DFT results

formula, system, functional, remark, desorption energy of both gaseous products [eV]
α-quartz SiO2(10-10) with 7.6 vicinal silanols per nm², "etch step (*O)SiF3 + HF(g) + NH3(g) → *OH + NH3(g) + SiF4(g) (HF breaking the last Si-O back bond, with NH3 as the proton's relay; once the site has reacted with 2 HF), 1.31 nm² cell", RPBE//r2SCAN+rVV10, not checked against measurements; a better way to the gas may need less, 0.15